Simulation summary

At the ωB97M-V/SMD//B3LYP-D4 level, the first transition state in the aqueous oxidation of the Si-Sb bond of SiH2(OH)-SbH2 (a cluster model of antimony-doped silicon) by H2O2 with HCl (3 further explicit waters, etchant at 1 mol/L, its parts already together, multistep oxidation; at this point: Si-O forms and H transfer) shows a Si-Sb Wiberg bond order (bond to the leaving group) of 0.93, an IAO net charge q(Si) of the central atom of 0.88 e, a net atomic charge of the leaving Sb from IAO population analysis of 0.15 e and a Wiberg bond index of the forming Si–O bond of 0.38.